Simulation summary

Within hybrid DFT (HSE06), PtGeSe$_4$ in C2/m, no. 12 is found to have a calculated E$_{gap}$ of 0.99 eV.
Within hybrid DFT (HSE06), Y$_3$MnO$_6$ in Cmc2$_1$, no. 36 is found to have a calculated E$_{gap}$ of 2.88 eV.
Within DFT (r2SCAN), ordered Pd$_7$In$_{0.5}$Ga$_{0.5}$ in P4/mmm, no. 123 is found to have a calculated E$_{gap}$ of 0.00 eV.
Sr2Mg2Cu in C2/c was studied in DFT (r2SCAN), where its calculated E$_{gap}$ equals 0.00 eV.
InAsTe$_3$ in P2$_1$/m, no. 11 was studied in hybrid DFT (HSE06), where its calculated E$_{gap}$ equals 0.10 eV.
Within hybrid DFT (HSE06), TlH3F4 in R-3c is found to have a calculated E$_{gap}$ of 6.26 eV.
Within hybrid DFT (HSE06), PdPt2Te4 in C2/m is found to have a calculated E$_{gap}$ of 0.00 eV.
Nb$_3$WS$_8$ in R3m, no. 160 was studied in hybrid DFT (HSE06), where its calculated E$_{gap}$ equals 0.00 eV.
In$_4$B$_6$O$_{15}$ in R3, no. 146 was studied in hybrid DFT (HSE06), where its calculated E$_{gap}$ equals 5.19 eV.
Ba$_3$Pd$_4$Sb$_4$ in C2/m, no. 12 was studied in hybrid DFT (HSE06), where its calculated E$_{gap}$ equals 0.00 eV.
Within DFT (r2SCAN), CoPd$_9$Zn$_2$ in P4/mmm, no. 123 is found to have a calculated E$_{gap}$ of 0.00 eV.
Ag$_3$Au$_3$In$_2$ in Pmmm, no. 47 was studied in DFT (r2SCAN), where its calculated E$_{gap}$ equals 0.00 eV.
Within hybrid DFT (HSE06), RhSi$_{64}$ in P-43m, no. 215 is found to have a calculated E$_{gap}$ of 0.00 eV.
Tb$_2$FeGa$_8$ in P4/mmm, no. 123 was studied in DFT (r2SCAN) (remark: 4f levels left out), where its calculated E$_{gap}$ equals 0.00 eV.
Ba$_3$Sb$_2$P in P-62m, no. 189 was studied in hybrid DFT (HSE06), where its calculated E$_{gap}$ equals 0.81 eV.
Tl$_2$FePuO$_8$ in P-1, no. 2 was studied in DFT (r2SCAN), where its calculated E$_{gap}$ equals 0.32 eV.
K$_2$NaScBr$_6$ in P2$_1$/c, no. 14 was studied in r2SCAN+rVV10, where its calculated E$_{gap}$ equals 3.78 eV.
C$_{13}$H$_{13}$BrN$_2$O$_4$ in P-1, no. 2 was studied in r2SCAN+rVV10, where its calculated E$_{gap}$ equals 2.09 eV.
Within hybrid DFT (HSE06), ULi2Cs2Te4 in C2/m, #12 is found to have a calculated E$_{gap}$ of 1.74 eV.
Within hybrid DFT (HSE06), Na2VF6 in C2/m is found to have a calculated E$_{gap}$ of 3.28 eV.
TiSn$_2$V$_3$(PO$_4$)$_6$ in P1, no. 1 was studied in hybrid DFT (HSE06), where its calculated E$_{gap}$ equals 1.86 eV.
Eu2VF8 in P-1 was studied in hybrid DFT (HSE06), where its calculated E$_{gap}$ equals 0.26 eV.
Within DFT (r2SCAN), Zr$_6$In$_2$S in Fm-3m, no. 225 is found to have a calculated E$_{gap}$ of 0.09 eV.
Within hybrid DFT (HSE06), Rb$_2$RuBr$_6$ in Fm-3m, no. 225 is found to have a calculated E$_{gap}$ of 1.51 eV.